Simulation summary

Compound; Symmetry; Case; measured; Theory; Remark; Result
Li₂ScVRh₄; #166; -; -; PET-OMat-S (machine-learned potential); -; elastic stiffness coefficient c44 51.07 GPa
FeCoNi2; R-3m; -; -; EAM (force field); -; "elastic stiffness coefficient c44 54.09 GPa; VRH Poisson's ratio 0.327; longitudinal acoustic velocity (polycrystalline average) 5.295 km/s; transverse sound velocity vt of the polycrystalline aggregate 2.687 km/s; ΘD (elastic) 401.8 K"
Zr₃TiS₄Se₄; #156; -; -; PET-MAD-S 1.6+D3(BJ) (machine-learned potential); -; elastic stiffness coefficient c44 10.08 GPa
AuZn₃; #221; -; -; DFT-PBEsol; -; "elastic stiffness coefficient c44 25.47 GPa; VRH Poisson's ratio 0.402; longitudinal acoustic velocity (polycrystalline average) 3.676 km/s; transverse sound velocity vt of the polycrystalline aggregate 1.489 km/s; ΘD (elastic) 205.3 K"
Sn₄HfGe₃; #156; -; -; SevenNet-l3i5 (machine-learned potential); -; elastic stiffness coefficient c44 5.14 GPa
Ga3ScO6; R3; -; -; MACE-MPA-0 (machine-learned potential); -; "elastic stiffness coefficient c44 66.56 GPa; VRH Poisson's ratio 0.319; longitudinal acoustic velocity (polycrystalline average) 7.113 km/s; transverse sound velocity vt of the polycrystalline aggregate 3.669 km/s; ΘD (elastic) 558.9 K"
Al2Ni; Fm-3m; -; -; DFT-PBEsol; -; "elastic stiffness coefficient c44 53.40 GPa; VRH Poisson's ratio 0.302; longitudinal acoustic velocity (polycrystalline average) 6.825 km/s; transverse sound velocity vt of the polycrystalline aggregate 3.634 km/s; ΘD (elastic) 490.8 K"
wurtzite aluminum phosphide; #186; -; -; SevenNet-0 (machine-learned potential); -; elastic stiffness coefficient c44 28.41 GPa
NbCd3; Pm-3m; -; -; DFT-PBEsol; -; "elastic stiffness coefficient c44 72.60 GPa; VRH Poisson's ratio 0.287; longitudinal acoustic velocity (polycrystalline average) 4.463 km/s; transverse sound velocity vt of the polycrystalline aggregate 2.438 km/s; ΘD (elastic) 303.5 K"
Sc2GaAlO6; R3; -; -; SevenNet-0 (machine-learned potential); -; "elastic stiffness coefficient c44 87.61 GPa; VRH Poisson's ratio 0.314; longitudinal acoustic velocity (polycrystalline average) 8.366 km/s; transverse sound velocity vt of the polycrystalline aggregate 4.353 km/s; ΘD (elastic) 659.4 K"
Au₂GaAlO₄; #164; -; -; SevenNet-l3i5 (machine-learned potential); -; elastic stiffness coefficient c44 35.46 GPa
CuFeHf2O6; R3; -; -; MACE-MPA-0 (machine-learned potential); -; "elastic stiffness coefficient c44 31.09 GPa; VRH Poisson's ratio 0.366; longitudinal acoustic velocity (polycrystalline average) 5.114 km/s; transverse sound velocity vt of the polycrystalline aggregate 2.352 km/s; ΘD (elastic) 345.1 K"
potassium tetrafluoroaluminate (KAlF₄); #119; -; -; PET-MAD-S 1.6+D3(BJ) (machine-learned potential); -; elastic stiffness coefficient c44 12.16 GPa
W₅MoN₆; #187; -; -; PET-OMat-S (machine-learned potential); -; "elastic stiffness coefficient c44 84.06 GPa; VRH Poisson's ratio 0.337; longitudinal acoustic velocity (polycrystalline average) 6.047 km/s; transverse sound velocity vt of the polycrystalline aggregate 3.000 km/s; ΘD (elastic) 460.2 K"
defect chalcopyrite mercury gallium selenide; -; -; -; PET-OMat-S (machine-learned potential); -; "elastic stiffness coefficient c44 25.94 GPa; VRH Poisson's ratio 0.254; longitudinal acoustic velocity (polycrystalline average) 3.124 km/s; transverse sound velocity vt of the polycrystalline aggregate 1.795 km/s; ΘD (elastic) 197.3 K"
In₂NS; #166; -; -; PET-OMat-S (machine-learned potential); -; "elastic stiffness coefficient c44 40.84 GPa; VRH Poisson's ratio 0.295; longitudinal acoustic velocity (polycrystalline average) 4.708 km/s; transverse sound velocity vt of the polycrystalline aggregate 2.540 km/s; ΘD (elastic) 325.2 K"
TaRhCo₂; #123; -; -; PET-OMat-S (machine-learned potential); -; "elastic stiffness coefficient c44 178.9 GPa; VRH Poisson's ratio 0.264; longitudinal acoustic velocity (polycrystalline average) 5.716 km/s; transverse sound velocity vt of the polycrystalline aggregate 3.238 km/s; ΘD (elastic) 456.0 K"
FeCo5Pd2; P3m1; -; -; MACE-MPA-0 (machine-learned potential); -; elastic stiffness coefficient c44 47.65 GPa
zinc-blende tantalum carbide; -; -; -; DFT-PBEsol; -; elastic stiffness coefficient c44 87.58 GPa
BaNb2P2O11; R-3m; -; -; PET-OMat-S+D3(BJ) (machine-learned potential); -; "elastic stiffness coefficient c44 48.88 GPa; VRH Poisson's ratio 0.244; longitudinal acoustic velocity (polycrystalline average) 6.133 km/s; transverse sound velocity vt of the polycrystalline aggregate 3.570 km/s; ΘD (elastic) 478.0 K"
AgCu₂Al₂; #160; -; -; EAM (force field); -; "elastic stiffness coefficient c44 31.17 GPa; VRH Poisson's ratio 0.361; longitudinal acoustic velocity (polycrystalline average) 4.995 km/s; transverse sound velocity vt of the polycrystalline aggregate 2.333 km/s; ΘD (elastic) 317.0 K"
Ni₄MnAl₃; #229; -; -; SevenNet-0 (machine-learned potential); -; "elastic stiffness coefficient c44 77.48 GPa; VRH Poisson's ratio 0.393"
Sc₂InAl₂N₅; #166; -; -; MACE-MPA-0 (machine-learned potential); -; "elastic stiffness coefficient c44 103.6 GPa; VRH Poisson's ratio 0.276; longitudinal acoustic velocity (polycrystalline average) 8.360 km/s; transverse sound velocity vt of the polycrystalline aggregate 4.649 km/s; ΘD (elastic) 700.7 K"
Mg₂CdSbCl₃; #123; fixed Mg₂CdAsCl₃ cell; -; PET-OMAD-S (machine-learned potential); -; elastic stiffness coefficient c44 24.04 GPa
Ag₃Al; #225; -; -; DFT-r2SCAN; -; "elastic stiffness coefficient c44 54.04 GPa; VRH Poisson's ratio 0.425"
MoNbCo₆; #123; -; -; SevenNet-l3i5 (machine-learned potential); -; "elastic stiffness coefficient c44 106.3 GPa; VRH Poisson's ratio 0.342; longitudinal acoustic velocity (polycrystalline average) 6.079 km/s; transverse sound velocity vt of the polycrystalline aggregate 2.980 km/s; ΘD (elastic) 436.8 K"
CoPdNiSi₆; #156; -; -; MACE-MPA-0 (machine-learned potential); -; "elastic stiffness coefficient c44 44.50 GPa; VRH Poisson's ratio 0.381; longitudinal acoustic velocity (polycrystalline average) 6.651 km/s; transverse sound velocity vt of the polycrystalline aggregate 2.914 km/s; ΘD (elastic) 404.6 K"
WSO₆; #123; -; -; MACE-MPA-0 (machine-learned potential); -; "elastic stiffness coefficient c44 87.56 GPa; VRH Poisson's ratio 0.234; longitudinal acoustic velocity (polycrystalline average) 8.506 km/s; transverse sound velocity vt of the polycrystalline aggregate 5.013 km/s; ΘD (elastic) 727.5 K"
TaNb₂PO₁₀; #81; -; -; PET-OMat-S+D3(BJ) (machine-learned potential); -; elastic stiffness coefficient c44 37.04 GPa
InBNAs; #156; -; -; MACE-MPA-0 (machine-learned potential); -; "elastic stiffness coefficient c44 16.08 GPa; VRH Poisson's ratio 0.341; longitudinal acoustic velocity (polycrystalline average) 4.352 km/s; transverse sound velocity vt of the polycrystalline aggregate 2.137 km/s; ΘD (elastic) 286.0 K"
Ga5AlAs5Sb; P3m1; -; -; PET-OMat-S (machine-learned potential); -; elastic stiffness coefficient c44 29.44 GPa
iron (Fe); #225; -; "Fe (Im-3m): Poisson's ratio 0.293 (293 K, soft), longitudinal speed of sound 5950 m/s (298 K, electrolytic iron), transverse speed of sound 3.23 km/s (polycrystal, 293 K); Fe (bcc, Im-3m): Debye temperature 457 K (0 K, calorimetric)"; DFT-PBEsol; doubtful; "elastic stiffness coefficient c44 270.7 GPa; VRH Poisson's ratio 0.250; longitudinal acoustic velocity (polycrystalline average) 7.822 km/s; transverse sound velocity vt of the polycrystalline aggregate 4.516 km/s; ΘD (elastic) 696.3 K"